{"formula": "BeCd₂STe₂", "sg": "No. 119", "xc": "PET-OMAD-S (machine-learned potential)", "volume [Å³ per atom]": 26.7}
{"formula": "NbPdCu4", "sg": "F-43m", "xc": "MS1", "density of states within about 0.2 eV of the Fermi level [states/eV per atom]": 0.618}
{"formula": "Li₁₀N₃Br", "sg": "No. 187", "case": "under biaxial strain of -1% in the (0001) plane", "xc": "DFT (PBEsol)", "lowest optical phonon at the zone centre (negative if imaginary) [cm⁻¹]": 33.26}
{"formula": "antiperovskite Mg₃NBi", "case": "at a pressure of 10 GPa", "xc": "GAM", "remark": "doubtful: the gap is so narrow that the bands may be crossed or inverted", "calculated smallest direct gap [eV]": 0.132}